Simulation summary

formula, space group, case, functional, result
Ba3SeTe2, P-3m1, -, hybrid DFT (HSE06), computed Eg 2.4 eV
Al5CuY3, -, "(10-10) slab, ~12 Å thick, indexed on the ordered crystal's axes", DFT (r2SCAN), average DOS within approximately ±0.2 eV of the Fermi level 0.430 states/eV per atom
tetragonal CrMn2CGe, I4/mcm, "(100) face, 10.4 Å thick", hybrid DFT (HSE06), average DOS within approximately ±0.2 eV of the Fermi level 0.319 states/eV per atom; spin polarization near EF -5.25 %; highest spin moment of any atom 3.256 Bohr magnetons
Ge3O4, -, "(010) slab, t ≈ 12 Å, outermost O atoms replaced with S", DFT (PBEsol), computed direct band gap 1.357 eV
orthorhombic GaInMgO4, Imma, "neutral vacant In site (Va_In), cell size N_atoms = 28", r²SCAN+D4, M_tot per cell 3 Bohr magnetons; highest spin moment of any atom 0.652 Bohr magnetons
monoclinic Ga2In2S3Se, Cm, -, EV93, "orientationally averaged electronic relative permittivity εr,∞ 5.872; long-wavelength index of refraction (isotropic average) 2.423"
rhombohedral Nb3ZrC3, R3m, "Ti substitutional on Zr (Ti_Zr), 1/4 substitution", DFT (r2SCAN), average DOS within approximately ±0.4 eV of the Fermi level 0.527 states/eV per atom
Au3Cu, Pm-3m, "Na substituting for Cu, 1 in 8", optPBE-vdW, average DOS within approximately ±0.4 eV of the Fermi level 0.287 states/eV per atom